First-principles data

At the PBE0-D3(BJ)//ωB97X-D3(BJ) level, the exchange reaction WH(CH₃)₅(g) + SiH₄(g) → WH₂(CH₃)₄(g) + SiH₃CH₃(g) (remark: not checked against measurements) shows a singlet TS enthalpy relative to isolated reactants (T = 298 K) of 21.9 kJ/mol.